{"formula": "Au3Pd2Y", "sg": "#44", "xc": "r²SCAN", "density of states at the Fermi level with spin-orbit coupling [per eV per atom]": 0.22}
{"formula": "NpMnO4", "sg": "#65", "xc": "r2SCAN+U", "density of states at the Fermi level with spin-orbit coupling [per eV per atom]": 0.06}
{"formula": "UCe2Sr3N6", "sg": "#12", "xc": "r²SCAN", "density of states at the Fermi level with spin-orbit coupling [per eV per atom]": 0.66}
{"formula": "Zn4Pt2Rh", "sg": "#139", "xc": "r²SCAN", "density of states at the Fermi level with spin-orbit coupling [per eV per atom]": 0.27, "cohesive energy including spin-orbit coupling [eV per atom]": 3.56}
{"formula": "AmCs2S3", "sg": "#12", "xc": "r2SCAN+rVV10", "density of states at the Fermi level with spin-orbit coupling [per eV per atom]": 0.47}
{"formula": "AuPd2La", "sg": "#123", "xc": "r²SCAN", "density of states at the Fermi level with spin-orbit coupling [per eV per atom]": 0.23}
{"formula": "SnNi2LaP", "sg": "#129", "xc": "r²SCAN", "density of states at the Fermi level with spin-orbit coupling [per eV per atom]": 0.58}
{"formula": "HfZrZn2", "sg": "Fm-3m", "xc": "r²SCAN", "density of states at the Fermi level with spin-orbit coupling [per eV per atom]": 0.18, "cohesive energy including spin-orbit coupling [eV per atom]": 3.92}
{"formula": "AlCo3U2", "sg": "#194", "xc": "r²SCAN", "density of states at the Fermi level with spin-orbit coupling [per eV per atom]": 1.06}
{"formula": "BiIn2", "sg": "#63", "xc": "r2SCAN+rVV10", "density of states at the Fermi level with spin-orbit coupling [per eV per atom]": 0.42}
{"formula": "La3RhPd2InSn2", "sg": "Amm2", "xc": "r²SCAN", "density of states at the Fermi level with spin-orbit coupling [per eV per atom]": 0.65}
{"formula": "CrW2V2", "sg": "#12", "xc": "r²SCAN", "density of states at the Fermi level with spin-orbit coupling [per eV per atom]": 0.57, "cohesive energy including spin-orbit coupling [eV per atom]": 5.58}
{"formula": "Bi5La8Se", "sg": "#82", "xc": "r2SCAN+rVV10", "density of states at the Fermi level with spin-orbit coupling [per eV per atom]": 0.95}
{"formula": "Sn2La6Ge", "sg": "#38", "xc": "r²SCAN", "density of states at the Fermi level with spin-orbit coupling [per eV per atom]": 0.69}
{"formula": "UNa2Rb3S6", "sg": "#12", "xc": "r2SCAN+rVV10", "density of states at the Fermi level with spin-orbit coupling [per eV per atom]": 0.79}
{"formula": "Ti3Hf", "sg": "#194", "xc": "r²SCAN", "density of states at the Fermi level with spin-orbit coupling [per eV per atom]": 0.88, "cohesive energy including spin-orbit coupling [eV per atom]": 4.96}
{"formula": "RhBa4Sb", "sg": "#15", "xc": "r²SCAN", "density of states at the Fermi level with spin-orbit coupling [per eV per atom]": 0.64}
{"formula": "RhOsGdSi2", "sg": "#119", "xc": "r²SCAN", "density of states at the Fermi level with spin-orbit coupling [per eV per atom]": 0.32}
{"formula": "Sn2Zn", "sg": "#225", "xc": "r²SCAN", "density of states at the Fermi level with spin-orbit coupling [per eV per atom]": 0.31}
{"formula": "AuCuLaCa", "sg": "#216", "xc": "r²SCAN", "density of states at the Fermi level with spin-orbit coupling [per eV per atom]": 0.66}
{"formula": "TaScP", "sg": "#62", "xc": "r²SCAN", "density of states at the Fermi level with spin-orbit coupling [per eV per atom]": 0.39, "cohesive energy including spin-orbit coupling [eV per atom]": 6.05}
{"formula": "In2Au8Ca", "sg": "#12", "xc": "r²SCAN", "density of states at the Fermi level with spin-orbit coupling [per eV per atom]": 0.25}
{"formula": "Ti4AgTe8", "sg": "#216", "xc": "r2SCAN+rVV10", "density of states at the Fermi level with spin-orbit coupling [per eV per atom]": 0.30}
{"formula": "AuRuY2", "sg": "#123", "xc": "r²SCAN", "density of states at the Fermi level with spin-orbit coupling [per eV per atom]": 0.49}